Calculated properties

crystal	space group	case	functional	density of states within about 0.4 eV of the Fermi level [states/eV per atom]
Ag1 In2 Li2	R3m, rhombohedral	-	revPBE	0.224
N6 Nb5 Ta1	R32, rhombohedral	bismuth substitutional on niobium (site 1 of 3), 20% Bi substitution	PBE	0.337
C1 Mo1 N1 Ta1	P-6m2, hexagonal	phosphorus substitutional on nitrogen, on 1 of 8 sublattice sites	PBEsol	0.525
D023 ZrAl3	I4/mmm	neutral Al vacancy (site 1 of 3), 40-atom cell	LDA	0.329